LDA gives Ru2Ga2Ge (P-3m1) a volume of 15.1 Å³ per atom.